We ran RPBE//rev-vdW-DF2 on the reaction HF* → F* + H* on Si-terminated MnP-type RhSi(011) (axes b < a < c) precovered with 10.1 F per nm² (in-plane cell area 1.58 nm²) (remark: the layer has a lower arrangement that the search missed; the surface itself rearranges; counts from the reactant's rearranged layer; the top may be too high, as its layer is in a higher form than the reactant's; may include a further rebuilding of the surface) and found that its coverage-induced shift of the transition-state energy from its clean-surface value, both relative to the gas phase is 0.37 eV. When the recoil ejection of Ge from the surface of Ge(100)-(2×1) with Cl-saturated dimers (1 Cl on each dimer Ge) (outward normal kick of 10.42 eV, Ge site with 4 Ge-Ge bonds to the surface, 3.28 Å down from the uppermost atom, 1.28 nm² surface cell at 0 K, one trajectory) is calculated with r2SCAN molecular dynamics, the displacement of Ge along the outward surface normal after 283.16 fs is 6.50 Å. When aqueous Si–N bond hydrolysis in the silicon nitride model cluster SiF3-N(SiH3)2 with assistance from H2PO4⁻ (associative attack at 1 molar etchant, with 3 more water molecules included explicitly) is calculated with ωB97M-V/C-PCM//B3LYP-D4 (remark: this method missed its lab check; another of the molecules may react from a side branch more easily; another path, with a much lower barrier, may be taken instead; ωB97M-V's Si-N barriers are far below those from measured etch rates), the Gibbs free energy barrier at 25 °C (largest rise from the reactants or any preceding minimum) is 42.1 kJ/mol and the base-10 logarithm of the per-bond Eyring rate in s⁻¹ at 25 °C and an etchant concentration of 1 mol L⁻¹ is 5.4. When cleavage on the (001) plane of niobium arsenide (I41md) (NbAs-type, cleaved between atomic layers 1.97 Å apart to give Nb- and As-terminated surfaces) is calculated with r²SCAN (remark: r2SCAN probably overstates the clean faces' magnetism), the decohesion energy without relaxation at a separation of 0.15 Å beyond the equilibrium interplanar spacing is 0.118 J m-2, the decohesion energy without relaxation at a separation of 0.3 Å beyond the equilibrium interplanar spacing is 0.412 J m-2, the decohesion energy without relaxation at a separation of 0.45 Å beyond the equilibrium interplanar spacing is 0.806 J m-2, the decohesion energy without relaxation at a separation of 0.6 Å beyond the equilibrium interplanar spacing is 1.243 J m-2, the decohesion energy without relaxation at a separation of 0.8 Å beyond the equilibrium interplanar spacing is 1.815 J m-2 and the decohesion energy without relaxation at a separation of 1.05 Å beyond the equilibrium interplanar spacing is 2.442 J m-2. We ran r2SCAN+rVV10 with HSE06 band edges on an O-for-Se substitution in ordered GeSe0.75S0.25 (P-1) (ordered alloy, 2i site 3-fold coordinated by Ge, average bond length 2.56 Å, elemental reservoirs) (remark: not checked against measurements) and found that its midgap formation energy is -1.30 eV and its thermodynamically stable charge state at EF = E_VBM + Eg/2 is 0.00 e. When the band of the symmetric Mo-O stretch of O bonded to Hf and Mo (one mode per cell) at the reacting site after the step O-H* + MoO2Cl2 → O-MoO2Cl* + HCl on (-111) facet of monoclinic HfO2 hydroxylated to 2.3 terminal and 2.3 bridging OH sites per nm² (in-plane cell area of 1.3 nm²) is calculated with PBEsol (remark: the product may have lower forms), the mean bond length ⟨r⟩ of the stretching bonds is 1.763 Å. We ran r²SCAN on an O atom (bonded to 3 In; 2.22 Å from the defect) at interstitial H (charge +1; as a hydroxyl; nearest metals In at 2.5 Å, In at 2.6 Å, In at 2.8 Å, Ga at 2.9 Å and In at 3.0 Å) in amorphous ternary oxide containing indium and gallium in a mole ratio of 2 to 1 (remark: not checked against measurements; a learned potential made the glass; includes a lasting rearrangement of the glass; without the cell's charged background, about 0.2 eV higher per unit of positive charge; with the core hole its sign may differ) and found that its initial-state oxygen 1s core-electron binding energy minus its mean value in the film without defects is -0.03 eV and its initial-state contribution to the O 1s binding energy shift, referenced to the same atom with no defect present is 0.20 eV. When a Zn atom (bonded to 4 O; 3.31 Å from the defect) at an O vacancy (charge +2; the missing O was bonded to 1 Ga and 2 Zn; nearest metals Zn at 2.2 Å, Zn at 2.3 Å, Ga at 2.7 Å, Ga at 3.1 Å and Zn at 3.3 Å) in amorphous ternary oxide containing gallium and zinc in a mole ratio of 1 to 5 is calculated with r²SCAN (remark: not checked against measurements; a learned potential made the glass; includes a lasting rearrangement of the glass; without the cell's charged background, about 0.2 eV higher per unit of positive charge; with the core hole its sign may differ), the initial-state zinc 1s core-electron binding energy minus its mean value in the film without defects is 0.32 eV and the initial-state contribution to the Zn 1s binding energy shift, referenced to the same atom with no defect present is 0.03 eV. We ran one-shot HSE06 on r2SCAN+rVV10 orbitals and geometries on a freestanding (112)-oriented tetragonal Hf0.5Zr0.5O2 (P42/nmc) thin film with a thickness of 7 cation layers (indices in the a, b, c = 3.6, 3.6, 5.2 Å setting, Hf/Zr alternating plane by plane, adsorbate-free) (remark: this method missed its lab check; it may have no barrier to the lower form; only metastable; the k-mesh can miss a band edge) and found that its ionization energy (IE) from the bulk VBM to the higher of the two faces' vacuum levels is 7.95 eV and its depth of the bulk valence band maximum below the lower of the two surface vacuum levels is 7.81 eV. When Ta(NH2)I5(ads) → TaI5(ads) + NH2(ads) on ε-TaN(10-11) (N termination) is calculated with harmonic transition-state theory on RPBE//rev-vdW-DF2 (remark: the path may rise further; only an estimate, as no saddle converged; a reactant or product has no intact minimum), the log₁₀ of the forward rate constant kf (s⁻¹) at 200 °C is 10.2, the log₁₀ of the forward rate constant kf (s⁻¹) at 300 °C is 10.6 and the log₁₀ of the forward rate constant kf (s⁻¹) at 400 °C is 10.8. We ran r2SCAN+rVV10 on an isolated Re adatom on Ni(100) (remark: this method missed its lab check on metal adatoms; the adatom is metastable, as it's lower once it enters or rearranges the surface) and found that its adatom adsorption energy E_ads (gas-phase atom as zero, negative if bound) is -5.140 eV. We ran r²SCAN on an ordered alloy with B on 1 of 8 In sites in InP (F-43m) (neutral In7BP8 cell of symmetry F-43m) and found that its mean a-axis lattice parameter in terms of the host cell is 5.747 Å. When the etch step SF6(g) → 2 F (each on 1 Si) + SF4 (on 1 Ge), where the SF4 is held only through its F, with no bond from its S to the surface (SF6 breaking its S-F bond) on bare Si0.5Ge0.5(100) in the p(2×2) buckled-dimer reconstruction (simulation cell of 1.22 nm²) is calculated with r2SCAN+rVV10 (remark: one random arrangement of the alloy), the Δμz per cell (TS − initial surface, z pointing out of the surface) is 0.22 e Å, the TS Hirshfeld charge (reacting Ge atom) is -0.09 e, the TS Hirshfeld charge (reacting Si atom) is 0.10 e, the TS Hirshfeld charge (reacting S atom) is 0.63 e, the TS Hirshfeld charge (reacting F atom) is -0.10 e and the change in surface-normal dipole per cell with products adsorbed vs. the pre-reaction surface (outward positive) is 0.35 e Å. We ran LDA on wurtzite ZnO with Li on 16.7% of the cation sites and Ga on 16.7% of the cation sites (stress-free, one quasi-random Zn32Li8Ga8O48 cell, lowest unconstrained path found for polarization reversal in 48 formula units) (remark: not checked against measurements) and found that its polarization reversal barrier is 54.3 meV per formula unit. When an O atom (neighbours Ga at 1.83 Å (which has 4 O), Ga at 1.85 Å (4 O), Ga at 1.86 Å (5 O); 2.79 Å from the defect) at an O vacancy (charge +2; the missing O was bonded to 2 Ga; nearest metals Ga at 2.5 Å, Ga at 2.9 Å, Ga at 3.2 Å, Ga at 3.4 Å and Ga at 3.6 Å) in amorphous Ga2O3 is calculated with r2SCAN with a full core hole (remark: such values missed their lab check; a learned potential made the glass; includes a lasting rearrangement of the glass), the change in oxygen K-edge X-ray absorption onset energy from that of the same atom without the defect is 0.27 eV and the shift in the center of gravity of the O K-edge absorption relative to the same atom without the defect is -0.23 eV. When the gas-phase protolysis Pt(CH3)2(cod) + CH3CH2OH → Pt(CH3CH2O)(CH3)(cod) + CH4 (cod: 1,5-cyclooctadiene) is calculated with transition-state theory with Eckart tunneling on PBE0-D3(BJ)//ωB97X-D3(BJ) (remark: the same calculation in ωB97M-V missed its lab check on rates), the log10 of the high-pressure-limit rate constant (cm³ molecule⁻¹ s⁻¹) at 100 °C is -31.4, the log10 of the high-pressure-limit rate constant (cm³ molecule⁻¹ s⁻¹) at 200 °C is -28.3, the log10 of the high-pressure-limit rate constant (cm³ molecule⁻¹ s⁻¹) at 300 °C is -26.1 and the log10 of the high-pressure-limit rate constant (cm³ molecule⁻¹ s⁻¹) at 400 °C is -24.5. When a parallel-plate capacitor of wurtzite-type Al0.67Sc0.33N(0001) with both Mo(110) plates grounded (8 cation planes thick, ordered alloy with zigzag chains of the rarer cation, bcc Mo strained to fit the film, abrupt single-domain model, with Ta in place of the metal of the electrode's first plane at its top interface, polarized toward the top interface) is calculated with r2SCAN+rVV10 (remark: not checked against measurements), the polarisation along the film normal at mid-thickness as a proportion of its bulk value is 103 %. We ran optB86b-vdW on an AbbA–BaaB-stacked antiparallel homobilayer of GaSe-type AlTe (stacking sequence read from the bottom up, capital letters denote anions) (remark: not checked against measurements) and found that its Ev vs. top-surface vacuum level is -5.204 eV and its conduction band edge Ec relative to the vacuum level on the upper side is -3.787 eV. We ran r²SCAN on titanium dioxide (P42/mnm) (rutile-type, [110] uniaxial tension, all other stress components relaxed) (remark: past the first instability in r2SCAN) and found that its true stress σ at a tensile strain of 13.8% is 30.0 GPa, its true stress σ at a tensile strain of 15% is 30.0 GPa, its true stress σ at a tensile strain of 17.5% is 29.8 GPa and its true stress σ at a tensile strain of 20% is 28.7 GPa. We ran ωB97M-V//ωB97X-D3(BJ) on the vapor-phase conversion of Rh(CH2CHCH2)3 and Zn(C2H5)2 into Rh(CH2CHCH2)2(C2H5) and Zn(CH2CHCH2)(C2H5) by exchange of ligands and found that its Eckart tunnelling correction κ for the highest-energy TS at 100 °C is 1, its Eckart tunnelling correction κ for the highest-energy TS at 200 °C is 1, its Eckart tunnelling correction κ for the highest-energy TS at 300 °C is 1 and its Eckart tunnelling correction κ for the highest-energy TS at 400 °C is 1. We ran LDA on r2SCAN+rVV10 geometries on a shorted capacitor of wurtzite Al0.67Sc0.33N (0001) on Mo(110) and under Ru(0001) (8 cation planes thick, ordered alloy with zigzag chains of the rarer cation, bcc Mo and hcp Ru strained to fit the film, abrupt single-domain model) (remark: not checked against measurements; such voltages were far off in lab checks, mostly with the wrong sign) and found that its built-in bias from the top-minus-bottom electron barrier difference at zero electric displacement is 0.33 V. When a Cu-for-Zn substitution adjacent to a Ga-for-Zn substitution in zincite (zinc oxide) (minimum-energy configuration at every charge state) is calculated with r²SCAN (remark: not checked against measurements), the defect relaxation volume in charge state +1 at EF = E_VBM is 1.2 Å³, the relaxation volume of the defect with charge +1, electron chemical potential at the CBM is 2.9 Å³, the change in formation energy per unit tensile biaxial strain in the (001) plane for charge state +1 with the Fermi level at the valence band maximum is -52 meV/%, the strain sensitivity of the defect formation energy under [100] uniaxial tensile stress, signed minimum over orientations (q = +1, Fermi level at VBM) is -30 meV/% and the formation energy change per unit tensile strain under [100] uniaxial stress, highest value over orientations, q = +1, EF at the valence band maximum is -5 meV/%. We ran r²SCAN on the recoil ejection of N from the surface of bare VN(100) (kick along the outward normal to the N atom, which has 5 N-V bonds to the surface and lies 0.09 Å below the highest atom, 0.67 nm² cell at 0 K) (remark: not checked against measurements; r2SCAN probably overstates the slab's magnetism) and found that its unrelaxed binding energy of N (cost of removal as a neutral atom, all atoms fixed) is 7.15 eV. We ran PBEsol on the band of the symmetric Ti-O stretch of O bonded to three Ru and Ti (mixed with the Ru-O stretch of O bonded to three Ru and Ti; one mode per cell) at the reacting site after the step TiCl4 → TiCl3* + Cl* on Ru(0001) surface with a (2×2) overlayer of O in hcp hollows at 0.25 ML coverage (in-plane cell area of 1.0 nm²) (remark: such values missed their lab check in r2SCAN+rVV10; the product may have lower forms) and found that its vibrational frequency in the harmonic approximation is 596 1/cm.